Calculated properties

Task: estimate the r2SCAN result for Mg2N3Ta (Cmc21, no. 36).
Answer: average second-order on-site IFC of Mg atoms 158 N/m, average second-order on-site IFC of Ta atoms 645 N/m and average second-order on-site IFC of N atoms 280 N/m

Q: What does r2SCAN give for barium zinc fluoride (Cmc21, no. 36)?
A: The phonon cut-off frequency ν_max is 499 cm⁻¹, the highest longitudinal-optic mode frequency at the Brillouin zone centre is 499 cm⁻¹, the average phonon frequency ⟨ω⟩ is 216 cm⁻¹, the Debye temperature from the mean phonon frequency is 415 K, the largest frequency gap in the phonon band structure is 0 cm⁻¹ and the vibrational zero-point energy is 40.2 meV atom⁻¹.

Task: estimate the r²SCAN+rVV10 result for 4H-cadmium(II) bromide (remark: without LO-TO splitting).
Answer: highest Γ-point phonon frequency 185 cm⁻¹

Task: estimate the r²SCAN+SOC result for n-type conduction in GaH2K (Cmcm, no. 63).
Answer: Seebeck coefficient (1e+18 cm⁻³ doping, 600 K) -440 μV/K, Seebeck coefficient (1e+19 cm⁻³ doping, 600 K) -249 μV/K and Seebeck coefficient (1e+20 cm⁻³ doping, 600 K) -102 μV/K